When Ag2Al2S3O (Pc) is calculated with DFT-LDA, the average volume per atom is 17.9 Å³ per atom.